Formula & Space group & System & Theory & Remark & Result & expt. \\
\hline
PtCoO$_2$ delafossite & - & - & DFT-PBE & doubtful & density of states within about 0.2 eV of the Fermi level 0.154 states/eV per atom; mean Fermi velocity 6.782 10⁵ m/s & - \\
t-PtBi$_2$ & - & - & DFT (LDA) & - & density of states within about 0.2 eV of the Fermi level 0.380 states/eV per atom & - \\
HfTa & Cmmm & on the lattice of HfZr & MS2 & - & density of states within about 0.2 eV of the Fermi level 1.725 states/eV per atom & - \\
GaVCGe & P3m1 & at 1.5 GPa & revPBE & - & density of states within about 0.2 eV of the Fermi level 0.613 states/eV per atom; spin polarisation near the Fermi level -19.38 % & - \\
ordered Ni$_2$Hf$_{0.5}$Zr$_{0.5}$Si$_2$ & Cmmm & +1% uniaxial strain along [010], other dimensions held & DFT-PBEsol & - & density of states within about 0.2 eV of the Fermi level 0.553 states/eV per atom; energy relative to the unstrained cell 1.179 meV/atom; uniaxial stress, positive in tension 2.904 GPa & - \\
HfTiGe2Si2 & F222 & - & DFT-PBE & - & density of states within about 0.2 eV of the Fermi level 0.351 states/eV per atom & - \\
Pt2Cu3Al5 & P4/mmm & -1.5% biaxial strain in the (001) plane & DFT (LDA) & - & density of states within about 0.2 eV of the Fermi level 0.277 states/eV per atom & - \\
Pb$_2$Ti$_2$P$_3$Cl$_3$ & P-6m2 & - & DFT-PBEsol & - & density of states within about 0.2 eV of the Fermi level 0.402 states/eV per atom & - \\
TaSi$_4$Ge$_5$ & I-4m2 & - & DFT-PBEsol & - & density of states within about 0.2 eV of the Fermi level 0.440 states/eV per atom & - \\
Ti$_3$Co$_3$Ge$_2$Si & P-6 & +2% biaxial strain in the (0001) plane & DFT (LDA) & - & density of states within about 0.2 eV of the Fermi level 0.933 states/eV per atom & - \\
La-Mn-Mg compound LaMnMg$_2$ & P4/mmm & - & DFT-PBE & - & density of states within about 0.2 eV of the Fermi level 0.977 states/eV per atom; mean Fermi velocity 3.464 10⁵ m/s; spin polarisation near the Fermi level -11.84 %; largest spin moment on one atom 3.597 μB & - \\
PbSiBi2 & R3m & - & PW91 & - & density of states within about 0.2 eV of the Fermi level 0.416 states/eV per atom; mean Fermi velocity 5.889 10⁵ m/s & - \\
CoNi & R-3m & - & revTPSS & - & density of states within about 0.2 eV of the Fermi level 1.051 states/eV per atom; mean Fermi velocity 3.552 10⁵ m/s; spin polarisation near the Fermi level -71.24 %; largest spin moment on one atom 1.657 μB & CoNi (Fm-3m): ordered moment 1.8 μB (for Co, neutron diffraction) \\
Ni-Pd compound NiPd & P-3m1 & - & LAK & - & density of states within about 0.2 eV of the Fermi level 1.520 states/eV per atom; mean Fermi velocity 2.258 10⁵ m/s; spin polarisation near the Fermi level -81.41 %; largest spin moment on one atom 0.937 μB & - \\
TiMoSe$_4$ (titanium molybdenum selenide) & P-6m2 & +1.5% uniaxial strain along [0001], other dimensions held & optB86b-vdW & - & density of states within about 0.2 eV of the Fermi level 0.223 states/eV per atom & - \\
Fe$_2$CoNiB$_4$ (iron cobalt nickel boride) & Pm & - & DFT-PBEsol & - & density of states within about 0.2 eV of the Fermi level 0.495 states/eV per atom; spin polarisation near the Fermi level -55.56 %; largest spin moment on one atom 0.676 μB & - \\
HfTi2ZrN4 & P2/m & - & AM05 & - & density of states within about 0.2 eV of the Fermi level 0.381 states/eV per atom & - \\
CoNiTe2 & P-3m1 & +1% uniaxial strain along [0001] & DFT (LDA) & - & density of states within about 0.2 eV of the Fermi level 0.808 states/eV per atom; mean Fermi velocity 3.294 10⁵ m/s & - \\
Ge3C & P3m1 & at 8 GPa & DFT (LDA) & - & density of states within about 0.2 eV of the Fermi level 0.196 states/eV per atom & - \\
ReMo$_2$WS$_8$ & - & 2D sheet & DFT-PBE & - & density of states within about 0.2 eV of the Fermi level 0.374 states/eV per atom & - \\
CeTi$_2$Sn$_2$Sb (cerium titanium tin antimonide) & P4mm & - & DFT (r2SCAN) & - & density of states within about 0.2 eV of the Fermi level 1.300 states/eV per atom; spin polarisation near the Fermi level 67.21 %; largest spin moment on one atom 1.016 μB & - \\
InS & P63mc & - & SCAN & doubtful & density of states within about 0.2 eV of the Fermi level 0.482 states/eV per atom; mean Fermi velocity 5.406 10⁵ m/s & - \\
LuPtSn & P-62m & +2% biaxial strain in the (0001) plane & DFT (r2SCAN) & - & density of states within about 0.2 eV of the Fermi level 0.324 states/eV per atom; energy relative to the unstrained cell 7.883 meV/atom; mean in-plane stress, positive in tension 2.072 GPa & - \\
Rh-Ru-Zn compound RhRuZn$_2$ & Fm-3m & - & DFT-PBE & - & density of states within about 0.2 eV of the Fermi level 1.321 states/eV per atom; mean Fermi velocity 3.251 10⁵ m/s; spin polarisation near the Fermi level -47.27 %; shear modulus (Hill average) 61.25 GPa; Young's modulus (Hill average) 164.6 GPa; elastic constant C11 208.5 GPa & - \\
Sr2RuSnO6 & C2/m & +1% biaxial strain in the (100) plane & DFT-PBE & - & density of states within about 0.2 eV of the Fermi level 0.510 states/eV per atom; spin polarisation near the Fermi level -99.90 %; largest spin moment on one atom 1.399 μB; energy relative to the unstrained cell 2.172 meV/atom; mean in-plane stress, positive in tension 2.779 GPa & - \\
L10 AuPd & - & - & WC & doubtful & density of states within about 0.2 eV of the Fermi level 0.663 states/eV per atom; mean Fermi velocity 5.154 10⁵ m/s & - \\
Mg2Pb & Fm-3m & +3% uniaxial strain along [001], other dimensions held & DFT-PBEsol & - & density of states within about 0.2 eV of the Fermi level 0.114 states/eV per atom; energy relative to the unstrained cell 4.454 meV/atom; uniaxial stress, positive in tension 1.789 GPa & - \\
NiSi & Pmmn & -1.5% uniaxial strain along [100] & TPSS & - & density of states within about 0.2 eV of the Fermi level 0.270 states/eV per atom; mean Fermi velocity 5.854 10⁵ m/s; energy relative to the unstrained cell 0.714 meV/atom; uniaxial stress, positive in tension -1.063 GPa & - \\
NbVN$_2$ (niobium vanadium nitride) & P4/mmm & - & DFT (r2SCAN) & - & density of states within about 0.2 eV of the Fermi level 0.479 states/eV per atom; mean Fermi velocity 5.163 10⁵ m/s & - \\
CrMnSe$_2$ (chromium manganese selenide) & P-3m1 & at 5 GPa & DFT-PBE & not the ground state & density of states within about 0.2 eV of the Fermi level 0.485 states/eV per atom; spin polarisation near the Fermi level -25.46 %; largest spin moment on one atom 3.746 μB & - \\
NbSb$_2$ (niobium antimonide) & C2/m & +1.6% biaxial strain in the (010) plane & DFT (r2SCAN) & doubtful & density of states within about 0.2 eV of the Fermi level 0.140 states/eV per atom & - \\
RuCoSi$_4$ (ruthenium cobalt silicide) & P4/mmm & at 8 GPa & PW91 & - & density of states within about 0.2 eV of the Fermi level 0.399 states/eV per atom & - \\